Compound	Symmetry	Method	Result
Ti6Os7Al16	Fm-3m	DFT (r2SCAN)	3d orbital population per Ti atom (occupied states) 2.9; centre of gravity of the occupied Ti 3d states with respect to the Fermi energy -1.63 eV; 5d orbital population per Os atom (occupied states) 7.4; centre of gravity of the occupied Os 5d states with respect to the Fermi energy -2.83 eV; 3p orbital population per Al atom (occupied states) 2.2; centre of gravity of the occupied Al 3p states with respect to the Fermi energy -3.88 eV
Bi3La8SbTe4	R-3m	r2SCAN+rVV10	elastic tensor component C11 97.1 GPa; elastic tensor component C12 29.8 GPa; elastic tensor component C13 45.3 GPa; elastic tensor component C33 78.4 GPa; elastic tensor component C44 49.2 GPa; elastic tensor component C14 -22.5 GPa
Rb6O5PCl	F-43m	r2SCAN + SOC	spin-orbit-induced spin splitting in the valence band 1 meV; CB spin splitting 0.00 meV
Fe2Mo	Fd-3m	DFT (r2SCAN)	local magnetic moment on Mo 0.16 μ_B; local magnetic moment on Fe 2.67 μ_B